rev-vdW-DF2 run on cluster of 6 Ru atoms on a MoTe₂ monolayer, most stable configuration found, no reaction with the surface (remark: the same calculation in r2SCAN+rVV10 missed its lab check; an atom lies within the surface; includes the cost of raising sunken adatoms to the surface; rests on an intact structure that is metastable against reacting with the surface; its magnetic state differs between methods) finished: binding energy per atom against isolated adatoms (positive if bound) = -0.06 eV, energy to detach one atom as an isolated adatom = 0.36 eV
r2SCAN+rVV10 run on Sn_3 adsorbed on pristine CoSi₂(111) with an outermost Si-Co-Si trilayer, most stable configuration found, no reaction with the surface (remark: this method missed its lab check) finished: binding energy per atom against isolated adatoms (positive if bound) = -0.53 eV, energy to detach one atom as an isolated adatom = -0.35 eV, binding energy per atom against free atoms (positive if bound) = 4.09 eV
rev-vdW-DF2 run on clean InP(110) surface with an adsorbed Mg_5 cluster, most stable configuration found, no reaction with the surface (remark: the same calculation in r2SCAN+rVV10 missed its lab check; the intact adatom is only metastable; a larger cell may hold a lower, longer shape; the flat form isn't level) finished: binding energy per atom against isolated adatoms (positive if bound) = -0.09 eV
HSE06+D3(BJ)//r2SCAN+rVV10 run on W_n cluster (n = 6) on silylated α-cristobalite SiO₂(101) (OSiMe3 coverage 2.4 nm⁻², OH coverage 2.4 nm⁻²), most stable configuration found, no reaction with the surface (remark: the same calculation in r2SCAN+rVV10 missed its lab check; may include a change of the surface itself; an atom lies within the surface; includes the cost of raising sunken adatoms to the surface; rests on an intact structure that is metastable against reacting with the surface) finished: binding energy per atom against isolated adatoms (positive if bound) = 3.80 eV
DFT (PBEsol) run on a 2-atom Bi cluster on bare WC(0001), ending in W, lowest form found, unreacted with the surface (remark: the same calculation in r2SCAN+rVV10 missed its lab check) finished: binding energy per atom against isolated adatoms (positive if bound) = 0.02 eV, energy to detach one atom as an isolated adatom = 0.04 eV, binding energy per atom against free atoms (positive if bound) = 4.45 eV
RPBE run on Re3/Co(0001), most stable configuration found, no reaction with the surface (remark: the same calculation in r2SCAN+rVV10 missed its lab check) finished: binding energy per atom against isolated adatoms (positive if bound) = 1.21 eV, energy to detach one atom as an isolated adatom = 2.11 eV, energy per atom relative to the bulk metal = 2.00 eV, binding energy per atom against free atoms (positive if bound) = 5.04 eV
DFT (PBEsol) run on Co_2 on clean α-MoO₃(010), most stable configuration found, no reaction with the surface (remark: the same calculation in r2SCAN+rVV10 missed its lab check; an atom lies within the surface; may include a change of the surface itself; includes the cost of raising sunken adatoms to the surface; a cluster changed between flat and heaped in this method; the flat form isn't level) finished: binding energy per atom against isolated adatoms (positive if bound) = -0.46 eV, energy to detach one atom as an isolated adatom = -0.92 eV
HSE06+D3(BJ)//r2SCAN+rVV10 run on W_6 on Si(111) terminated with 1 ML CH₃, counted as one CH₃ per top Si atom, most stable configuration found, no reaction with the surface (remark: the same calculation in r2SCAN+rVV10 missed its lab check; the intact adatom is only metastable; rests on an intact structure that is metastable against reacting with the surface; the program warned about an electronic state) finished: binding energy per atom against isolated adatoms (positive if bound) = 3.87 eV